Computed values

In1 Mg1 Ni1 in Pnma, orthorhombic, (010)-oriented surface, 6.4 Å film
functional: r2SCAN meta-GGA
surface energy: 1.07 J/m²

Cu1 Ni1 Si1 Sr1 in P-6m2, hexagonal
functional: DFT-LDA
density of states within about 0.4 eV of the Fermi level: 0.500 states/eV per atom

Co2 Si3, (0001) film, about 9 Å thick, with Al for the outermost Si
functional: GGA-PBEsol
mean distance to the nearest neighbour: 2.288 Å
height between the outermost atoms: 8.085 Å
distance from a replaced site to the nearest atom of the rest of the film: 2.431 Å

Mn1 O6 Sr2 W1 in P21/c, monoclinic
functional: GAM
remark: not the ground state
computed widest gap near the Fermi level: 0.970 eV
computed gap between filled and empty levels: 0.970 eV

Al1 Co2 Cu2 in I4/mmm, tetragonal
functional: SevenNet-l3i5 (machine-learned potential)
remark: doubtful: it relaxed to a cell whose proportions differ from the given one's by over 8%; without LO-TO splitting
top optical phonon: 372 cm⁻¹

Ir3 La8 in R-3, rhombohedral
functional: r2SCAN meta-GGA
volume: 33.2 Å³ per atom

Ni1 Rh2 Ta1 in P4/mmm, tetragonal, neutral Rh-site vacancy (V_{Rh}), 32-atom cell, from the pure elements
functional: GGA-PBEsol
defect formation energy: 2.48 eV

B7 N4 P3 in Imm2, orthorhombic, substitutional Si impurity at the B site (Si_{B}) (site 5 of 7), 14.3% Si
functional: HSE06 hybrid DFT
computed gap between filled and empty levels: 0.000 eV